| Crystal | Symmetry | System | Theory | Specific surface energy [J/m²] |
|---|---|---|---|---|
| Pt3Ni5(11-20) | R3m | 6.6 Å thick layer | MACE-MPA-0 (machine-learned potential) | 2.17 |